DFT results

When a neutral Zn vacancy (site 2 of 2) in Zn2SiGeP4 [I-4] (40-atom cell, from the pure elements) is calculated with SevenNet-l3i5 (machine-learned potential), the energy of formation is 1.73 eV.
We ran SevenNet-0 (machine-learned potential) on a neutral P vacancy in Ba5SbP2 [Fmmm] (32-atom cell, from the pure elements) and found that its energy of formation is 2.38 eV.
When neutral Si on the Ge site (next to 4 Ge) in Ge₃Si [Cmcm, #63] (32-atom cell, Ge-rich) is calculated with LAK (remark: doubtful: it includes the strain energy of another functional's geometry), the energy of formation is -0.21 eV.
When a neutral vacant La site (12-fold site) in La₂Al₂Ge [Cmcm, #63] (30-atom cell, from the pure elements) is calculated with GGA-PBEsol, the energy of formation is 3.80 eV.